r²SCAN-L gives CsRbK<sub>4</sub>O<sub>2</sub>Cl<sub>2</sub> [P4/m] (remark: doubtful: the cell and its end members may not have kept one structure) an excess enthalpy over a mechanical mixture of P4/mbm RbK<sub>2</sub>OCl and P4/mbm CsK<sub>2</sub>OCl of 3.128 meV per atom.